- Fe3GaAl2 (P4/mmm): DFT-r2SCAN (remark: doubtful: it relaxed to a cell whose proportions differ from the given one's by over 8%) net spin moment 1.0 μB/atom
- Ga2AlAsSb2 (Imm2): DFT-HSE06 computed electronic band gap 0.9 eV
- Ba2LaTaO6 (R-3): MACE-MPA-0+D3(BJ) (machine-learned potential) formation energy -3.3 eV atom⁻¹
- Sc2GeSb2Te7 (P-3m1): SCAN+rVV10 reciprocal of the direction-averaged inverse hole effective mass 0.378 m_0
- In4PBiSb2 (R3m): DFT-r2SCAN ρ_calc 5.837 g/cm3, mean distance to the closest neighbouring atom 2.742 angstrom, cell parameter a 4.555 angstrom, cell parameter along the c axis 44.78 angstrom, average distance from the Bi site to its 4 nearest neighbors 2.869 angstrom
- AlSb (P6_3/mmc): r2SCAN+D3(BJ) (remark: doubtful: it includes the strain energy of another functional's geometry) relative energy vs. the sphalerite-type polymorph 249.8 meV atom⁻¹
- SrGaAlTe2S2 (Pnc2): DFT-r2SCAN ρ_calc 4.108 g/cm3, mean distance to the closest neighbouring atom 2.502 angstrom, cell parameter a 6.282 angstrom, lattice constant b 8.222 angstrom, cell parameter along the c axis 7.884 angstrom, Te–neighbour distance averaged over the 2 closest atoms 2.619 angstrom
- Cd7S5Te2 (R3m): DFT-r2SCAN (remark: doubtful: the gap is so narrow that the bands may be inverted) reciprocal of the direction-averaged inverse hole effective mass 0.271 m_0
- CaYPtGa (Amm2): WC N(E) within ~0.2 eV of EF 0.823 states/eV per atom, Fermi velocity averaged over the Fermi surface 3.146 10⁵ m/s
- 1T-SnSe2 (P-3m1): rVV10 (remark: doubtful: it relaxed to a cell whose proportions differ from the given one's by over 8%) min. optical phonon freq. at Γ (imag. as negative) 117.2 cm^-1
- Cs3SbS3 (R3m): PET-MAD-S 1.6+D3(BJ) (machine-learned potential) elastic stiffness coefficient c44 10.03 GPa, νH 0.304, polycrystalline P-wave velocity 2.470 km/s, shear sound speed (polycrystalline) 1.310 km/s, θD from elastic constants 131.7 K
- stannite Cu2HgGeS4, -1% (110) biaxial strain: DFT-r2SCAN energy relative to the unstrained structure 1.689 meV atom⁻¹, ⟨σ∥⟩ (tension positive) -1.373 GPa
- PtBiTe (Pmn2_1), uniaxial strain ∥ [001]: +2.4%: DFT-PBEsol (remark: without LO-TO splitting) highest Γ-point phonon frequency 158 cm^-1
- SrNb2O6 (C2/m): DFT-PBEsol (remark: doubtful) reciprocal of the direction-averaged inverse hole effective mass 1.232 m_0
- Zr4SnGe (Imma): PET-OMat-S (machine-learned potential) (remark: without LO-TO splitting) highest Γ-point phonon frequency 248 cm^-1
- BaSr2CaZn (P4/mmm): DFT-PBEsol elastic stiffness coefficient c33 30.91 GPa, elastic stiffness coefficient c44 7.49 GPa, ħω_p,ab 2.207 eV, ωp ∥ c 2.376 eV, product of resistivity and electron mean free path in the ab plane 27.74 10⁻¹⁶ Ω m², c-axis resistivity scaling figure of merit (ρ0λ) 27.09 10⁻¹⁶ Ω m²
- ordered AlAs0.2Sb0.8 (R3m): DFT-HSE06 computed lowest direct band-gap energy E_dir 1.062 eV
- Li2AcAlTeSe2S (P1): PBEsol+SOC computed electronic band gap 1.9 eV
- HfCoGe2 (P4/nmm), (110) plane strained biaxially by +4.5%, remaining dimensions unchanged: DFT-HSE06 energy relative to the unstrained structure 62.13 meV atom⁻¹, ⟨σ∥⟩ (tension positive) 12.76 GPa
- HgAlSe (P-6m2): DFT-PBEsol (remark: without LO-TO splitting) highest Γ-point phonon frequency 391 cm^-1
- Al3In3P4As2 (P3m1): DFT-PBEsol computed electronic band gap 0.8 eV
- ordered ZnS0.25Te0.75 (Pmm2): GW (G0W0@r2SCAN) computed electronic band gap 2.1 eV
- NaLiPbGeS4 (I-4): DFT-PBEsol volume per atom 22 Å^3/atom
- ordered ScTe0.5S0.5 (R-3m): DFT-PBEsol compression modulus 88 GPa